free-standing 2H-WS2 ML with Mo at one W site and an H atom adsorbed beside it was studied in rev-vdW-DF2 (remark: a lower bound, as the guest's own compounds aren't counted; not checked against measurements), where its ΔEf(q = 0) at the W-rich limit, with μ_Mo set by Mo(bcc) and μ_H by H2(g) equals 1.50 eV and its ΔEf(q = 0) at the S-rich limit, with μ_Mo set by Mo(bcc) and μ_H by H2(g) equals -0.99 eV.